According to RPBE//rev-vdW-DF2, the reaction Al(C2H5)2(hfac)* → Al(C2H5)(hfac)* + C2H5* on Al/Cu-terminated η2-CuAl(001) (axes b < c < a) (hfac: hexafluoroacetylacetonate) (remark: this method puts whole depositions too far uphill) has a reaction energy (each species adsorbed separately) of -0.82 eV. At the r2SCAN+rVV10//rev-vdW-DF2 level, Si₂H₆ decomposition (Si₂H₆* → 2 SiH₃*) on Si-terminated NiSi₂(111) predosed with 5.2 CH₂CHCH₂ per nm² (slab area 1.15 × 10⁻¹⁴ cm² per cell) (remark: not checked against measurements; the surface itself rearranges; the layer rearranges into a lower form than its reference; the layer has a lower arrangement that the search missed; the search may have missed a lower arrangement of the layer) shows a reaction energy (each species adsorbed separately) of -0.42 eV. At the rev-vdW-DF2 level, the reaction Al(N(CH3)2)Cl2* → Al(N(CH3)2)Cl* + Cl* on Al/Cu-terminated θ-CuAl2(101) (remark: this method puts whole depositions too far uphill) shows a reaction energy (each species adsorbed separately) of 0.15 eV. At the rev-vdW-DF2 level, the reaction CH2CHCH* → CHCHCH* + H* on Si-terminated Mo5Si3(110) (remark: not checked against measurements) shows a reaction energy (each species adsorbed separately) of -0.18 eV. According to PBE0-D3(BJ) on r2SCAN+rVV10 geometries, the reaction La-O + NH3 → La-NH2 + H-O of one molecule with one La-O bond in La₂O₃ in non-crystalline form (lowest-lying among such bonds considered) (remark: the same calculation in r2SCAN+rVV10 missed its lab check on reaction energies; a learned potential made the glass; the search is unsure in glasses with a metal; the attacked bond doesn't fully break) has a reaction energy (from the free gas and the empty glass, negative if favourable) of -1.09 eV. At the rev-vdW-DF2//r2SCAN+rVV10 level, the reaction O-H* + Si2Cl6 → O-Si(SiCl3)Cl2* + HCl (first ligand exchange; SiCl3 = trichlorosilyl) on OH-terminated anatase TiO₂(001) with 4.7 terminal OH groups per nm² (slab model with a 1.28 nm² lateral cell) (remark: not checked against measurements; other bonds change too) shows a reaction energy (from the separated reactants to the separated products) of -0.07 eV, a reaction energy (from the separated reactants to the adsorbed products, before desorption) of -0.07 eV and a desorption energy of the gaseous product of 0.00 eV. At the rev-vdW-DF2 level, the reaction N2H4* → NH2NH* + H* on Ir(111) precovered with 7.8 F per nm² (1.03 nm² cell) (remark: not checked against measurements) shows a reaction energy (each species adsorbed separately) of 0.67 eV. According to r2SCAN on r2SCAN+rVV10 geometries, the reaction Si-O + CH3OH → Si-OCH3 + H-O of one molecule with one Si-O bond in Si₂N₂O in non-crystalline form (arithmetic mean across 3 typical bonds) (remark: the same calculation in r2SCAN+rVV10 missed its lab check on reaction energies; a learned potential made the glass; at some sites the attacked bond doesn't fully break) has a reaction energy (from the free gas and the empty glass, negative if favourable) of 2.74 eV. At the RPBE//rev-vdW-DF2 level, CCHCHCC(ads) → CHCC(ads) + CHC(ads) on Cu(111) (remark: not checked against measurements) shows a reaction energy (each species adsorbed separately) of 1.70 eV. At the r2SCAN+rVV10//rev-vdW-DF2 level, AlCl₂F(ads) → AlCl₂(ads) + F(ads) on Al-terminated D023-ZrAl₃(110) (remark: this method puts whole depositions too far uphill) shows a reaction energy (each species adsorbed separately) of 0.32 eV. At the ωB97M-V//r2SCAN+rVV10 with a CCSD(T) cluster correction level, the etch step (*O)2Si(OH)2 + HCl(g) + H2O(g) → (*O)2SiCl(OH) + H2O(g) + H2O(g) (HCl replacing OH, with H2O as the proton's relay) on α-quartz SiO2(0001) with 9.7 geminal silanols per nm² (1.44 nm² cell) (remark: not checked against measurements) shows a reaction energy (from the separated reactants to the separated products) of 0.52 eV, a reaction energy (from the separated reactants to the adsorbed products, before desorption) of -0.14 eV and a desorption energy of both gaseous products of 0.66 eV. According to optB88-vdW//rev-vdW-DF2, Si₂H₆* → SiH₃SiH₂* + H* on F-precovered, Si-terminated tetragonal WSi₂(112) (16.9 F/nm²) (slab area 1.24 × 10⁻¹⁴ cm² per cell) (remark: not checked against measurements; the surface itself rearranges; the layer rearranges into a lower form than its reference; the layer has a lower arrangement that the search missed; may include a further rebuilding of the surface) has a reaction energy (each species adsorbed separately) of 0.47 eV.